{"compound": "clean TiN (100) facet", "system": "MoO2Cl2 adsorbed on a full inhibitor layer of 1-octanethiol (bound by OctSH → C8H17S* + ½ H2; 5.6 per nm²), 1.78 nm² cell, gas at 10 Pa", "method": "transition-state theory on optB88-vdW//r²SCAN+rVV10", "remark": "not checked against measurements; its electronic state is in doubt; with estimated vibrations", "log₁₀ of the equilibrium fractional surface coverage of the undissociated molecule at 400 °C, reactions excluded": -10.1}
{"compound": "H-terminated Si(110) (one H per top-layer Si atom) vs. amorphous SiO₂ with 4.1 OH/nm²", "system": "initial uptake of tricarbonyl(trimethylenemethane)ruthenium with no inhibitor, precursor at 10 Pa", "method": "transition-state theory on HSE06-D3(BJ)//r²SCAN+rVV10 (no better than guessing on published processes)", "remark": "r2SCAN+rVV10 missed its lab check on sticking probabilities; first steps on ideal surfaces, not a film's selectivity; one patch of a glass that a learned potential made; the limits are for a further step that takes 1 s or no time; the reference surface relaxed to a lower form; the slab has a lower form; this approach missed its lab check on selectivity", "lower bound of the common logarithm of the ratio of the uptake rate on H-terminated Si(110) to that on SiO₂ at 250 °C": -10.6, "lower bound of the common logarithm of the ratio of the uptake rate on H-terminated Si(110) to that on SiO₂ at 350 °C": -8.6, "upper bound of lg(r(H:Si(110))/r(SiO₂)) at T = 250 °C": -6.5, "upper bound of lg(r(H:Si(110))/r(SiO₂)) at T = 350 °C": -3.1}
{"compound": "clean Co(0001) surface", "system": "dichlorobis(cyclopentadienyl)hafnium adsorbed, 0.84 nm² cell", "method": "RPBE//r²SCAN+rVV10", "remark": "not checked against measurements; crowded by its periodic images; the adsorbed molecule has a nearly broken bond", "molecular adsorption energy (negative if bound) [eV]": 1.33}
{"compound": "clean Ta(110) surface", "system": "full inhibitor layer of aniline (bound by aniline → C6H6N* + ½ H2), 1.23 nm² cell, 2.4 molecules per nm²", "method": "r²SCAN+rVV10", "remark": "this method missed its lab check on layers' densities and losses", "reaction energy per molecule, averaged over the layer [eV]": -3.74}